First-principles data

crystal & space group & method & result \\
\hline
tetragonal Mn2Ir5SnB2 & P4/mbm, tetragonal & DFT-r2SCAN & 3d-projected electron count per Mn site in the occupied bands 5.4; mean energy of the filled manganese 3d states measured from the Fermi level -3.23 eV; 5d-projected electron count per Ir site in the occupied bands 8.0; mean energy of the filled iridium 5d states measured from the Fermi level -3.65 eV; 5s-projected electron count per Sn site in the occupied bands 1.2; mean energy of the filled tin 5s states measured from the Fermi level -9.53 eV \\
ScZr5Ga3 & P63/mcm & DFT-r2SCAN & computed electronic band gap 0.00 eV \\
orthorhombic CaAgAl4 & Cmcm, orthorhombic & DFT-r2SCAN & G-modulus 46.1 GPa; Young's modulus E 114 GPa; Poisson's ratio ν 0.24; calculated density 3.66 g/cm^3; bulk modulus −V(∂P/∂V) 71.5 GPa; A^U 0.25 \\
FrRbVSe3 & C2/m & r2SCAN+rVV10 & computed smallest direct band-gap energy Eg,dir 0.87 eV; computed Eg^SOC 0.85 eV \\